Computed values

With DFT-r2SCAN, we obtain for LaAg8Sn3 in P3m1 a Fermi-level DOS projected onto La 5d orbitals (per eV per La atom) of 0.73, a Fermi-level DOS projected onto La 4f orbitals (per eV per La atom) of 0.091, a Fermi-level DOS projected onto Ag 4d orbitals (per eV per Ag atom) of 0.040, a Fermi-level DOS projected onto Sn 5s orbitals (per eV per Sn atom) of 0.096 and a Fermi-level DOS projected onto Sn 5p orbitals (per eV per Sn atom) of 0.49.

Calculations on SrPdSn2 in Cmcm, no. 63 with DFT-r2SCAN yield a Fermi-level DOS projected onto Sr 4d orbitals (per eV per Sr atom) of 0.28, a Fermi-level DOS projected onto Pd 4d orbitals (per eV per Pd atom) of 0.15, a Fermi-level DOS projected onto Sn 5s orbitals (per eV per Sn atom) of 0.052 and a Fermi-level DOS projected onto Sn 5p orbitals (per eV per Sn atom) of 0.32.

With DFT-r2SCAN, we obtain for TiNb5Rh6 in Immm a Fermi-level DOS projected onto Ti 3d orbitals (per eV per Ti atom) of 0.32, a Fermi-level DOS projected onto Nb 4d orbitals (per eV per Nb atom) of 0.88 and a Fermi-level DOS projected onto Rh 4d orbitals (per eV per Rh atom) of 0.50.

Calculations on CoNiRhIr in R3m with DFT-r2SCAN yield a Fermi-level DOS projected onto Co 3d orbitals (per eV per Co atom) of 0.67, a Fermi-level DOS projected onto Ni 3d orbitals (per eV per Ni atom) of 0.82, a Fermi-level DOS projected onto Rh 4d orbitals (per eV per Rh atom) of 0.95 and a Fermi-level DOS projected onto Ir 5d orbitals (per eV per Ir atom) of 0.68.